Computed values

| formula | case | theory | formation energy with the Fermi level at midgap [eV] |
|---|---|---|---|
| chalcopyrite BeGeP$_{2}$ | point defect Co$_\text{Ge}$, growth conditions giving the lowest defect formation energy | r2SCAN with HSE06 band edges | 1.84 |